Computed values

Compound	Space group	Case	Theory	DOS near E_F (about ±0.4 eV) [states/eV per atom]
Ba2PdAu3Ga4	P-4m2, No. 115	neutral Ga vacancy (site 2 of 3), calculated in a cell of 30 atoms	r2SCAN meta-GGA	0.527
Nb5B2As	Fmmm, No. 69	neutral N at an interstitial site, calculated in a cell of 32 atoms	r2SCAN meta-GGA	0.309
Ti4SbN2S	P-6m2	neutral C interstitial, 32-atom cell	vdW-DF3-opt1	0.468
CsKMgPb	Ama2, No. 40	Na incorporated on the K sublattice, on 1 of 8 sublattice sites	GGA-PBEsol	0.533